## the transition state of the gas-phase ligand exchange TiF4 + TiCl4 → TiClF3 + TiCl3F, singlet path, step 1 of 2
ωB97X-D3(BJ) results
Ti–F distance (bond broken in the reaction): 1.77 Å
Mayer bond index of the Ti-F bond that the reaction cleaves: 0.85
Ti–Cl distance (bond broken in the reaction): 2.20 Å
Mayer bond index of the Ti-Cl bond that the reaction cleaves: 1.03
Ti-Cl bond distance (bond that forms during the reaction): 3.03 Å
MBO(Ti–Cl) for the bond formed during the reaction: 0.15